When the (100) surface of Ag2GeTe2S [Cmc21] is calculated with r2SCAN meta-GGA, the surface energy is 0.10 J m⁻².

When the IrNaO3 (011) surface [#63] is calculated with DFT (PBEsol), the surface energy is 0.93 J m⁻².

When the TiZr2O6 (102) surface [#14] is calculated with r2SCAN meta-GGA, the surface energy is 1.17 J m⁻².

We ran r2SCAN meta-GGA on the (21-31) surface of Ba2Pd12Ge7 [P-6] and found that its surface energy is 0.96 J m⁻².

When the (20-21) surface of ditantalum nitride (Ta2N) [#162] is calculated with r2SCAN+rVV10, the surface energy is 3.29 J m⁻².

When the (411) surface of chromium (Cr) [#229] is calculated with r2SCAN meta-GGA, the surface energy is 2.75 J m⁻². In experiments on Cr (Im-3m), the mean surface energy is 2.3 J/m² (at the melting point).

We ran r2SCAN+rVV10 on the Sn3NaSe4 (001) surface [#139] and found that its surface energy is 0.34 J m⁻².

When the (21-31) surface of Ho5Tl4 [P63/mcm] is calculated with DFT (PBEsol), the surface energy is 1.18 J m⁻².

When the InScF6 (01-12) surface [#148] is calculated with r2SCAN meta-GGA, the surface energy is 0.72 J m⁻².

We ran r2SCAN+D4 on the orthorhombic tungsten ditelluride (001) surface and found that its surface energy is 0.15 J m⁻².

We ran r2SCAN+rVV10 on the Os2TaTi (211) surface [#225] and found that its surface energy is 3.18 J m⁻².

We ran r2SCAN+rVV10 on the SnCdSbP (11-1) surface [#9] and found that its surface energy is 0.68 J m⁻².